{"formula": "AcPd₂Al₅", "sg": "#71", "case": "(100) surface plane", "xc": "r2SCAN", "WF [eV]": 4.17}
{"formula": "LiSnSbSe₃", "sg": "#14", "case": "(110) surface plane", "xc": "r²SCAN+rVV10", "surface energy γ [J/m^2]": 0.30}